Formula	Space group	Functional	Result
Ag16Hg7PdGe8S32	P1	DFT-r2SCAN	magnetic moment per atom 0.00 Bohr magnetons per atom
LaPr$_{17}$Dy$_{6}$O$_{36}$	P1, triclinic	DFT-r2SCAN	D$_{calc}$ 6.63 g/cm^3; energy relative to competing phases 0 meV atom⁻¹